According to ωB97M-V//ωB97X-D3(BJ), the gas-phase dissociative ionization e⁻ + CuCp(C2H4) → CuCp⁺ + C2H4 + 2 e⁻ (remark: not checked against measurements) has a thermochemical threshold E_th(0 K) of 9.14 eV.
According to ωB97M-V//ωB97X-D3(BJ), gaseous ScH(NHMe)2 (name: hydridobis(methylamido)scandium) has a contribution of scandium 4s atomic orbitals to the molecular orbital holding the excess electron in the relaxed anion of 32 %, a contribution of scandium 3d atomic orbitals to the molecular orbital holding the excess electron in the relaxed anion of 30 %, a share of the attached electron's orbital in the relaxed anion not accounted for by the isolated atoms' occupied shells of 33 % and an RMS radius of the excess-electron orbital in the relaxed anion of 2.5 Å.
At the rev-vdW-DF2//r2SCAN+rVV10 level, the reaction MoO2Cl2 → MoO2Cl* + Cl* at a full inhibitor layer of (dimethylamino)trimethylsilane (bound by SiMe3(NMe2) → SiC5H14N* + ½ H2; 1.8 per nm²) on clean (111) facet of Pt (surface cell area 1.67 nm²) (remark: not checked against measurements) shows an E_TS relative to the separated reactants of -0.67 eV, an E_TS(inhibited) − E_TS(uninhibited), each at its best site of 0.43 eV and a reaction energy from the separated reactants to the adsorbed products of -0.79 eV.
At the ωB97M-V//r2SCAN+rVV10 level, an inhibitor layer of 3-hexyne (bound by hexyne + H* → C6H11*) on hydroxylated monoclinic ZrO2(-111), with 4.5 bridging OH per nm² (1.33 nm² cell) (remark: r2SCAN+rVV10 missed its lab check on layers' densities and losses; sensitive to the site; this layer may not form) shows a saturation coverage, until sites run out or further molecules gain over 0.5 eV less than the first of 3.0 molecules per nm².
At the ωB97M-V//PBE0-D3(BJ) level, the gas-phase reaction Hf(NMe2)3(NiPr2) → Hf(NHiPr)(NMe2)3 + propene (remark: not checked against measurements) shows a ΔH(298 K) of reaction of 71.9 kJ mol⁻¹, a free energy change ΔG for the reaction at 298 K, 1 bar of 13 kJ mol⁻¹, a free energy change ΔG for the reaction at 500 K, 1 bar of -27 kJ mol⁻¹ and a free energy change ΔG for the reaction at 700 K, 1 bar of -68 kJ mol⁻¹.
According to optB88-vdW//r2SCAN+rVV10, the reaction O-H* + Ru(tmm)(CO)3 → O-Ru(CO)3(tmm·H)* (Ru(tmm)(CO)3 = tricarbonyl(trimethylenemethane)ruthenium) at a full inhibitor layer of acetic acid (bound by AcOH + OH* → C2H3O2* + H2O; 3.8 per nm²), less one molecule per cell, on OH-terminated disordered RuO2 layer on Ru(0001) at 3.8 OH/nm², modelling native ruthenium oxide (surface cell area 1.57 nm²) (remark: not checked against measurements; its electronic state is in doubt; one patch of a glass that a learned potential made; other bonds change too; the reference layer relaxed to a lower form) has an E_TS relative to the separated reactants of 0.31 eV, a reaction barrier from the adsorbed state of 1.25 eV, an E_TS(inhibited) − E_TS(uninhibited), each at its best site of 0.50 eV and a reaction energy from the separated reactants to the adsorbed products of -0.32 eV.
At the hybrid DFT (HSE06) level, interstitial Cu (Cu_i) diffusion in carbon (C) [#227] (path: the lowest for long-range travel, charge 0) shows a diffusion barrier of 0.05 eV.
According to hybrid DFT (HSE06), the V_Al–Ge_Al complex in sapphire (aluminum(III) oxide) (charge -1, spin 1/2, about C1 symmetry, nucleus: Al with 6 O at 1.84 to 1.99 Å, 1.99 Å from the atom with the most spin) (remark: the isotropic part lacks core polarization) has a smallest-magnitude principal value of the ²⁷Al hyperfine tensor of -10.4 MHz, an aluminum-27 A-tensor principal value ranked second by magnitude of -13.2 MHz and a principal ²⁷Al hyperfine coupling of largest magnitude of -13.4 MHz.
At the PBE0-D3(BJ) on r2SCAN+rVV10 geometries level, the reaction Si-CH3 + HCl → Si-Cl + CH4 of one molecule with one Si-CH3 bond in hydrogenated amorphous silicon carbonitride (a-SiCN:H, 39 at.% H, Si36N22C28H54 cell) (attack on Si (linked to 1 H, 3 C) with C leaving (linked to 3 H, 1 Si, at 105°/113°/114° to the breaking bond), for one representative linkage of 1.87 Å) (remark: the glass is a bond-switching model) shows a computed Γ-point band gap of the cell before the molecule is introduced of 5.46 eV, a computed reactant-state energy gap of the cell at the Gamma point (molecule alongside) of 5.51 eV and a computed supercell band gap at Γ in the product state of 5.46 eV.
At the r2SCAN+rVV10 level, the reaction AlHMe2 → C2H6Al* + H* (by C-H scission, on the surface's metal atoms; AlHMe2 = hydridodimethylaluminium) on clean TiN(100) surface (surface cell area 1.16 nm²) shows a d_TS(C–H) of the bond cleaved in the reaction of 1.79 Å, a lower bound on the saddle-point imaginary frequency of 839 cm-1 and a zero-point correction to the TS energy referenced to the separated reactants of -0.05 eV.
According to PBEsol on HSE06 geometries, the F_i–Pt_Si complex in elemental silicon (Si) (charge 0, spin 1/2, about Cs symmetry, nucleus: Si with 1 F at 1.85 Å, 1 Pt at 2.25 Å and 2 Si at 2.34 Å, 2.25 Å from the atom with the most spin) (remark: not a gapped ground state in this method; sensitive to the k-mesh; the isotropic part lacks core polarization) has an isotropic HFCC of ²⁹Si of 6.64 MHz and a ²⁹Si anisotropic hyperfine parameter b (with A∥ = a + 2b) of -1.61 MHz.
According to B3LYP-D4/C-PCM, the third transition state in the aqueous cleavage of the Si-O bond of SiF3-OB(OH)3⁻ (a cluster model of borosilicate glass) by acid hydrolysis with H3O⁺ (3 further explicit waters, etchant at 1 mol/L, associative path; at this point: H transfer) has a Si–O distance to the leaving group of 1.687 Å and an imaginary-mode frequency ν_i (magnitude) of 392 cm-1.
According to ωB97X-D3(BJ), gaseous SnH(NH2)3⁻ (doublet, anion of: triamidohydridotin) (remark: the ion is at best metastable) has a maximum integrated Hirshfeld spin density on one amido group of 0.24.
At the PBE0-D3(BJ)//ωB97X-D3(BJ) level, the gas-phase ion-pair formation e⁻ + ZnMePh → ZnPh⁺ + CH3⁻ + e⁻ (remark: not checked against measurements) shows a thermochemical threshold E_th(0 K) of 10.22 eV.
According to r2SCAN-D4//ωB97X-D3(BJ), the gas-phase protolysis Rh(acac)(cod) + N2H4 → Rh(NH2NH)(cod) + Hacac (Hacac: acetylacetone (enol), acac: acetylacetonate, cod: 1,5-cyclooctadiene) (remark: the same calculation in ωB97M-V missed its lab check on activation energies; the saddle lies below the separated products) has an enthalpy of activation at 298 K (singlet pathway, from separated reactants) of 52.5 kJ mol⁻¹.
According to RPBE//rev-vdW-DF2, cyclo-C(CHC)CHCHCHCH_ads at the Ru(0001) surface (remark: the same calculation in rev-vdW-DF2 missed its lab check) has a formation energy ΔE_f with respect to gaseous CH4 and H2 of 8.23 eV.